DFT results

hybrid DFT (HSE06) run on NpO2F2 (R-3m, #166), ultrathin sheet, 2 layers finished: largest on-site spin moment = 1.122 μB
r2SCAN+D3(BJ)-ATM run on BaMoF6 (R-3m) finished: largest on-site spin moment = 1.289 μB
rVV10 run on MnGeCl4 (C2/m, #12), ultrathin sheet, 2 layers finished: largest on-site spin moment = 4.484 μB
optB88-vdW run on CsMnInCl6(11-20) surface (P312, #149), 6.5 Å film finished: largest on-site spin moment = 4.588 μB
r2SCAN+rVV10 run on MgCoF5 (C2/c, #15) (remark: not the ground state) finished: largest on-site spin moment = 3.187 μB
DFT (LDA) run on Ca3MnN3 (Cmcm, #63), neutral vacant nitrogen site (Va_N) (6-fold site), 56-atom cell finished: largest on-site spin moment = 1.809 μB
BEEF-vdW run on CoP2O7 (C2, #5) (remark: doubtful: the moment doesn't fit the electron count, so bands are partly filled on this k-mesh) finished: largest on-site spin moment = 3.074 μB
DFT (r2SCAN) run on hexagonal TbH3O3 (P63/m) finished: largest on-site spin moment = 5.931 μB
DFT (PBEsol) run on GdP5 (P21/m), (001) surface, 15.5 Å film finished: largest on-site spin moment = 6.984 μB
DFT (PBEsol) run on cubic HfV2O7 (Pa-3, #205), germanium substituting for oxygen (Ge_O) (next to 2 V), 1 in 28 (remark: doubtful: differences from other cells or methods may come from unequal k-meshes, smearings or other settings) finished: largest on-site spin moment = 0.440 μB
r2SCAN+D4 run on Ba2P7I (P21/m, #11), neutral vacant barium site (Va_Ba) (next to 1 I and 10 P), 40-atom cell finished: largest on-site spin moment = 0.113 μB
r2SCAN+D3(BJ)-ATM run on BaInVF6 (P3m1, #156) finished: largest on-site spin moment = 1.633 μB
r2SCAN+rVV10 run on Cs2CaMnF6 (Fm-3m, #225) finished: largest on-site spin moment = 4.442 μB
hybrid DFT (HSE06) run on Cu4MnSe4 (I-42m, #121) finished: largest on-site spin moment = 4.119 μB
rev-vdW-DF2 run on MnIrCl6 (C2, #5) finished: largest on-site spin moment = 3.793 μB
hybrid DFT (HSE06) run on ordered UO2Br0.5Cl0.5, ultrathin sheet finished: largest on-site spin moment = 1.055 μB